Within HSE06, substitutional fluorine on the boron site in yttrium hexaboride (YB6) [Pm-3m, no. 221] (substituted fraction x = 1/24) is found to have a density of states within about 0.4 eV of the Fermi level of 0.104 states/eV per atom.